DFT results

r²SCAN+rVV10 run on SrGa3Te4 (space group P-6m2) finished: calculated smallest direct gap = 1.39 eV
r²SCAN+rVV10 run on RbCrCl3 (space group P21/c) finished: density = 3.16 g cm⁻³, energy above the convex hull of competing phases = 20 meV atom⁻¹, crystal binding energy relative to isolated atoms = 3.54 eV per atom
DFT-PBE run on sodium aluminum hydride (space group C2/m) finished: calculated smallest direct gap = 5.17 eV
DFT-r2SCAN run on WReB2 (space group I41md) finished: cell volume per atom = 10.2 Å3/atom
DFT-r2SCAN run on MgNi3B2 (space group P6422) finished: magnetic moment = 0.00 Bohr magnetons per atom
DFT-r2SCAN run on LiFeNi2 (space group Fm-3m) finished: E_f = -0.03 eV per atom
r²SCAN+U run on NaVW2O8 (space group P1) finished: magnetic moment = 0.17 Bohr magnetons per atom
r²SCAN+U run on LiMn5O10 (space group Cm) finished: density = 3.88 g cm⁻³
r²SCANh run on Ca2LaH7 (space group R3m) finished: E_f = -0.65 eV per atom
DFT-PBE run on Rb2NaRhF6 (space group Fm-3m) finished: bulk modulus B = 39 GPa
DFT-r2SCAN run on K2NaIF2 (space group Pnma) finished: density = 3.11 g cm⁻³, energy above the convex hull of competing phases = 152 meV atom⁻¹, crystal binding energy relative to isolated atoms = 3.34 eV per atom
r²SCAN+rVV10 run on Rb5AuP2 (space group R-3m) finished: E_f = -0.45 eV per atom